Y6AgAl (I4/mmm, no. 139) by r2SCAN meta-GGA (remark: metallic, and in good metals electrons carry most of the heat) -> bulk over shear modulus 1.66, longitudinal sound speed 4.35 km/s, transverse sound speed 2.52 km/s, mean sound speed 2.79 km/s, Debye temperature 272 K, minimum lattice thermal conductivity 0.56 W/(m K)
Sr2ScTaS6 (P21/c, no. 14) by r2SCAN meta-GGA -> bulk over shear modulus 1.90, longitudinal sound speed 5.45 km/s, transverse sound speed 3.03 km/s, mean sound speed 3.37 km/s, Debye temperature 355 K, minimum lattice thermal conductivity 0.80 W/(m K)
TiCoNiGe (I-4m2, no. 119) by r2SCAN meta-GGA (remark: metallic, and in good metals electrons carry most of the heat) -> bulk over shear modulus 2.45, longitudinal sound speed 5.99 km/s, transverse sound speed 3.08 km/s, mean sound speed 3.45 km/s, Debye temperature 444 K, minimum lattice thermal conductivity 1.3 W/(m K)
MnRhSb6 (C2/m, no. 12) by r²SCAN+rVV10 (remark: metallic, and in good metals electrons carry most of the heat) -> bulk over shear modulus 1.51, longitudinal sound speed 4.19 km/s, transverse sound speed 2.49 km/s, mean sound speed 2.75 km/s, Debye temperature 278 K, minimum lattice thermal conductivity 0.59 W/(m K)
SrRhCuSi2 (I-4m2, no. 119) by r2SCAN meta-GGA (remark: metallic, and in good metals electrons carry most of the heat) -> bulk over shear modulus 1.80, longitudinal sound speed 5.28 km/s, transverse sound speed 2.98 km/s, mean sound speed 3.32 km/s, Debye temperature 380 K, minimum lattice thermal conductivity 0.92 W/(m K)
Ba3Al2(HPO3)6 (R-3, no. 148) by r2SCAN meta-GGA -> bulk over shear modulus 1.80, longitudinal sound speed 5.77 km/s, transverse sound speed 3.26 km/s, mean sound speed 3.63 km/s, Debye temperature 465 K, minimum lattice thermal conductivity 1.3 W/(m K)
ZrTaCo4 (F-43m, no. 216) by r2SCAN meta-GGA (remark: metallic, and in good metals electrons carry most of the heat) -> bulk over shear modulus 2.48, longitudinal sound speed 5.39 km/s, transverse sound speed 2.76 km/s, mean sound speed 3.09 km/s, Debye temperature 388 K, minimum lattice thermal conductivity 1.1 W/(m K)
LiRhGeO4 (Imma, no. 74) by r2SCAN meta-GGA -> bulk over shear modulus 1.80, longitudinal sound speed 6.75 km/s, transverse sound speed 3.82 km/s, mean sound speed 4.24 km/s, Debye temperature 579 K, minimum lattice thermal conductivity 1.7 W/(m K)